Simulation summary

the reaction Al(CH3)2* + RuCl2(CO)3* → Al(CH3)2Cl* + RuCl(CO)3* on Al-terminated RuAl(100) was studied in rev-vdW-DF2 (remark: this method missed its lab check; close to its periodic image, so may depend on the cell's size; no saddle, as the path falls straight to the products; the top lies below the separated reactants or products), where its top of the proposed energy profile, referenced to the individually adsorbed reactants equals -0.11 eV.